- the gas-phase dissociative electron attachment e⁻ + NH2 → NH⁻ + H: ωB97M-V//ωB97X-D3(BJ) (remark: not checked against measurements) thermodynamic threshold energy at 0 K 3.65 eV